r2SCAN predicts that rhombohedral Y₂Fe₁₇ has a magnetization M of 2.26 μ_B/atom. Experiment gives it a saturation moment per atom of 1.79 μB (Th2Zn17 type).
rev-vdW-DF2 predicts that rhombohedral Sb2Te3 [R-3m] has a magnetization M of 0.00 μ_B/atom.
r2SCAN gives Li₅AlCl₈ [Cmmm] a magnetization M of 0.00 μ_B/atom.
r2SCAN gives Ba5Y2Al2ZrO13 [P63/mmc] a magnetization M of 0.00 μ_B/atom.
r2SCAN gives Ga₃Se [R-3m] a magnetization M of 0.00 μ_B/atom.
r²SCAN+D4 gives C₆N₄ [P2₁/c] a magnetization M of 0.00 μ_B/atom.
r2SCAN predicts that MnPd₅Zn₂ [I4/mmm] has a magnetization M of 0.00 μ_B/atom.
r²SCAN+rVV10 predicts that chalcopyrite ZnSiP₂ has a magnetization M of 0.00 μ_B/atom.
r2SCAN predicts that Dy₃Co₃Cu [Cmcm] (remark: 4f moments left out) has a magnetization M of 0.00 μ_B/atom.
r2SCAN predicts that Ni2PdP [I-4] has a magnetization M of 0.00 μ_B/atom.
r²SCAN+rVV10 predicts that NaZn₂GaTe₄ [I-42m] has a magnetization M of 0.00 μ_B/atom.
r²SCAN+U predicts that Ba2AlCr2F11 [P32] has a magnetization M of 0.00 μ_B/atom.
r2SCAN predicts that NaInSn₂ [P2₁2₁2₁] has a magnetization M of 0.00 μ_B/atom.
r2SCAN predicts that Ca₅Ir₃O₁₂ [P-62m] (remark: the magnetic order is undecided) has a magnetization M of 0.08 μ_B/atom.
r2SCAN gives Hf₃Fe₂Si₃ [Cmcm] a magnetization M of 0.00 μ_B/atom.
r2SCAN gives Cs₂NaAlF₆ [Fm-3m] a magnetization M of 0.00 μ_B/atom.
r2SCAN gives AgMo₆S₈ Chevrel phase a magnetization M of 0.00 μ_B/atom.
r2SCAN predicts that K2NaAlO3 [P-1] has a magnetization M of 0.00 μ_B/atom.
r²SCAN+rVV10 predicts that Ba₂ZnP₂ [Ibam] has a magnetization M of 0.00 μ_B/atom.
r2SCAN gives ZnBeSi2N4 [Pc] a magnetization M of 0.00 μ_B/atom.
r2SCAN predicts that TlY₄S₃ [P6₃/mmc] has a magnetization M of 0.00 μ_B/atom.
r2SCAN predicts that Sm₃Au₃Bi₄ [I-43d] (remark: 4f moments left out) has a magnetization M of 0.00 μ_B/atom.
r2SCAN gives Sc₄Ni₃Pb₄ [R3] a magnetization M of 0.00 μ_B/atom.
r²SCAN+rVV10 predicts that Cu4TiS4 [I-42m] has a magnetization M of 0.00 μ_B/atom.